Simulation summary

r2SCAN gives Ta15W [Pm-3m] a shortest Ta–W bond length of 2.82 Å and a nearest-neighbour Ta–Ta distance of 2.84 Å.
r2SCAN gives ZrCo4Rh [F-43m] a compression modulus of 203 GPa.
r2SCAN predicts that BaSn2 [P-3m1] has an interband ε_2 at 3 eV of 18 and an interband ε_2 at 5 eV of 6.3.
r2SCAN+rVV10 shifted to the HSE06 gap predicts that PuS2I2 [C2/m] has a n (E ∥ b, λ = 589 nm) of 2.00, a RI at 589 nm (vibration direction 35° from a) of 2.23 and a n at 589 nm along the indicatrix axis 15° from the crystallographic c axis of 2.65.
r2SCAN+rVV10 predicts that Ta2SrTl2O7 [C2/m] has an energy above the hull (EAH) of 0.0 meV/atom, a cohesive energy (E_coh) of 6.31 eV per atom, a density of 9.05 g/cm3 and a formation energy with SOC of -2.669 eV per atom.
r2SCAN+rVV10 gives La6AsSe3S2 [C2/m] a plasma energy of 3.68 eV, a square root of the mean-square Fermi velocity of 5.44 ×10⁵ m/s, a λ × ρ_0 of 20.9 ×10⁻¹⁶ Ω m², a ħω_p,min of 3.04 eV, a maximum plasma energy ħω_p of 4.00 eV and an electrical resistivity times electron mean free path (ρ·λ) for transport along the best axis of 17.9 ×10⁻¹⁶ Ω m².
r2SCAN gives PtPdMg2 [Cmmm] a 4d orbital population per Pd atom (occupied states) of 9.6, a barycentre of the filled part of the Pd 4d band referenced to the Fermi energy of -3.23 eV, a 5d orbital population per Pt atom (occupied states) of 9.4 and a barycentre of the filled part of the Pt 5d band referenced to the Fermi energy of -3.42 eV.
r2SCAN predicts that Ga3PtMg3Si2 [P-62m] (remark: metallic, and in good metals electrons carry most of the heat) has a ratio of bulk to shear moduli (K/G) of 2.02, a longitudinal sound velocity v_L of 5.10 km s⁻¹, a shear-wave speed c_s of 2.78 km s⁻¹, an average speed of sound of 3.10 km s⁻¹, a Debye characteristic temperature of 359 K and a theoretical minimum κ_L of 0.89 W/(m K).
r2SCAN predicts that Lu2Hf2O7 [C2/m] has a 2p orbital population per O atom (occupied states) of 4.9 and a mean energy of the filled oxygen 2p states measured from the valence band edge of -1.84 eV.
r2SCAN gives PtPd2Ta [I4/mmm] (remark: metallic, and in good metals electrons carry most of the heat) a ratio of bulk to shear moduli (K/G) of 2.53, a longitudinal sound velocity v_L of 4.87 km s⁻¹, a shear-wave speed c_s of 2.48 km s⁻¹, an average speed of sound of 2.78 km s⁻¹, a Debye characteristic temperature of 333 K and a theoretical minimum κ_L of 0.89 W/(m K).
r2SCAN predicts that ScVNi2Sn2 [Pmn21] has a shortest V–Ni bond length of 2.34 Å, a shortest Ni–Sn bond length of 2.48 Å and a shortest Sc–Ni bond length of 2.61 Å.
r2SCAN predicts that Sc6TeO12 [R-3] has a 3d orbital population per Sc atom (occupied states) of 1.2, a mean energy of the filled scandium 3d states measured from the valence band edge of -2.30 eV, a 5s orbital population per Te atom (occupied states) of 0.7, a mean energy of the filled tellurium 5s states measured from the valence band edge of -9.04 eV, a 5p orbital population per Te atom (occupied states) of 1.2 and a mean energy of the filled tellurium 5p states measured from the valence band edge of -5.23 eV.